Calculated properties

bare α-Al2O3(0001), surface Al atom (bonded to 3 O, and to F of the adsorbate; 0.2 Å above the adsorbate-free surface's top heavy atom; one of 2 alike) beside intact adsorbed hexafluoroacetylacetone (enol), coverage 0.73 per nm² / PBEsol ΔSCF on r²SCAN+rVV10 geometries (remark: its lab check passed, but had no case like this; its calibration, in a metal, may not carry over; at best metastable, as a reacted form is lower; a bond of the surface opens) / BE(Al 2p3/2) relative to E_vac of the surface prior to adsorption (single-line experimental calibration): 78.87 eV
the reaction RuF5* + AlH2* → RuF4* + AlH2F* on Al-terminated RuAl(100) / optB88-vdW//rev-vdW-DF2 (remark: this method puts whole depositions too far uphill) / reaction energy relative to isolated adsorbed species, without coadsorbate interactions: -2.18 eV
H⁻ formation via the gas-phase ion-pair process WH + e → H⁻ + W⁺ + e / PBE0-D3(BJ)//ωB97X-D3(BJ) (remark: not checked against measurements; includes a large, rough spin-orbit shift) / thermochemical threshold at 0 K: 9.98 eV
gaseous ClNO, name: nitrosyl chloride / ωB97X-D3(BJ) / zero-point energy correction: 0.182 eV
one N atom on free-standing monolayer h-BN with a single N vacancy, the relaxed defect's two sides differ, and one is called the upper / r²SCAN+rVV10 (remark: r2SCAN+rVV10 missed the one such barrier measured; the atom falls into the opening, which then holds it; leaving the opening costs more; changing places with one of the sheet's atoms may be far easier) / barrier to pass through the sheet from where it lands (from above): 0.00 eV / barrier to pass through the sheet from where it lands (from below): 0.00 eV
amorphous phase of ZrO2, one He atom / transition-state theory on r²SCAN on r²SCAN+rVV10 geometries (remark: not checked against measurements; a learned potential made the glass; uncertain by an order of magnitude or more; a real film may be far more permeable) / dilute-gas permeability at 25 °C (log10 of the value in mol/(m s Pa), median of 5 cells): -48.2 / dilute-gas permeability at 200 °C (log10 of the value in mol/(m s Pa), median of 5 cells): -35.3 / dilute-gas permeability at 400 °C (log10 of the value in mol/(m s Pa), median of 5 cells): -28.8
3C-silicon carbide, B_C-Va_C, most stable geometry for each charge state / HSE (remark: not checked against measurements) / defect relaxation volume in charge state -1 at EF = E_VBM: 2.5 Å3 / relaxation volume ΔV_rel of the -1 charge state, Fermi energy at the conduction band edge: 2.9 Å3 / lower bound over defect orientations of the formation energy change per unit tensile biaxial strain in the (001) plane, charge -1, Fermi level at VBM: -190 meV/% / maximum dE_f/dε over defect orientations for biaxial tensile strain in the (001) plane, q = -1, EF at the VBM: 237 meV/% / lowest slope of formation energy vs. tensile strain among defect orientations, uniaxial stress along [110], charge -1, Fermi level at the valence band maximum: -110 meV/% / formation energy change per unit tensile strain under [110] uniaxial stress, highest value over orientations, q = -1, EF at the valence band maximum: 136 meV/%
rutile TiO2 with 2 Al for Ti and 1 O vacancy in 8 formula units, lowest arrangement found, (101) film at +1% biaxial strain, space group P1 / GGA-PBEsol (remark: not checked against measurements) / computed bandgap: 2.16 eV
Si0.5Ge0.5(100) 2×1 with a single F bonded to each dimer atom, etch step (*Ge)(*GeF)(*Si)SiF → the surface without it + SiF2(g) (SiF2 leaving, with its neighbour's F), four-coordinate silicon site, initial bond distances 1.59 Å to fluorine, 2.36 Å to silicon, 2.39 and 2.47 Å to germanium, 1.22 nm² cell / r²SCAN+rVV10 (remark: this method missed its lab check on barriers; for the first to leave a perfect terrace; one random arrangement of the alloy; other bonds change too; the products lie above the transition state; the saddle covers only part of the step; the saddle may be that of another motion) / overall barrier including desorption (largest rise from any state to a later one): 3.31 eV
CH2C adsorbed on Si/Ti-terminated C54-TiSi2(131) (axes a < b < c) / r²SCAN+rVV10//rev-vdW-DF2 (remark: the same calculation in rev-vdW-DF2 missed its lab check) / formation energy w.r.t. CH4(g) + H2(g): 1.94 eV
clean ruthenium (0001) surface, tetrakis(tert-butoxo)hafnium adsorbed on a full inhibitor layer of pyridine (bound by pyridine → pyridine*; 2.5 per nm²), less one molecule per cell,, 1.57 nm² surface unit cell, gas-phase pressure of 10 Pa / transition-state theory on optB88-vdW//r²SCAN+rVV10 (remark: not checked against measurements; with estimated vibrations) / log10 of the equilibrium fractional coverage by the intact molecule at 250 °C, ignoring reactions: -5.4
cation-anion co-doped Hf0.5Zr0.5O2 (Sc on 6.25% of metal sites, F on 3.12% of anion sites) in the antipolar orthorhombic Pbca phase, unstressed, disorder represented by a single Hf15Zr15Sc2O62F2 quasirandom cell / LDA (remark: not checked against measurements) / energy difference from the polar Pca2_1 phase, E − E(Pca2_1): -14.7 meV per formula unit
an isolated pair of neutral In and Sn atoms, lowest electronic state found, head-on collision, by centre-of-mass energy / scalar-relativistic PBE0 (remark: not checked against measurements) / internuclear separation at closest approach for E = 1 eV: 2.123 Å / internuclear separation at closest approach for E = 3 eV: 1.993 Å / internuclear separation at closest approach for E = 10 eV: 1.763 Å / internuclear separation at closest approach for E = 30 eV: 1.513 Å / internuclear separation at closest approach for E = 100 eV: 1.235 Å / internuclear separation at closest approach for E = 300 eV: 0.987 Å
H3PO4-assisted hydrolysis of the Si–Si bond in the silicon cluster model Si(SiH3)(OH)2-SiH3 in aqueous solution, plus 3 explicit H2O, etchant conc. 1 M, proceeding associatively on a path other than the lowest found / ωB97M-V/SMD//B3LYP-D4 (remark: this method missed its lab check) / Gibbs energy of activation at 25 °C taken as the largest increase from the reactants or any preceding minimum: 96.0 kJ/mol
β-Si3N4(0001) with 6.0 OH per nm² and 6.0 NH per nm², after exchanging 0.7 OH per nm² for F, reaction OH(surface) + 1/2 F2(g) → F(surface) + 1/2 O2(g) + 1/2 H2(g), lateral cell area of 1.50 nm² / rev-vdW-DF2//r²SCAN+rVV10 (remark: not checked against measurements; the starting surface has a lower form) / integral reaction energy at this coverage, averaged from zero coverage: -0.58 eV
diamond cubic Si (space group Fd-3m), Zn on Si's site next to Zn on Si's site, charge 0, spin 1, about D3d symmetry, nucleus: Si with 4 Si at 2.35 to 2.36 Å, 5.87 Å from the atom with the most spin, mean of 12 alike / r²SCAN on HSE06 geometries (remark: the ground state is unsure; probably depends on the cell's size; the isotropic part lacks core polarization) / ²⁹Si isotropic hyperfine coupling constant: -0.72 MHz / anisotropic HF interaction constant b for ²⁹Si (defined by A∥ = a + 2b): -0.56 MHz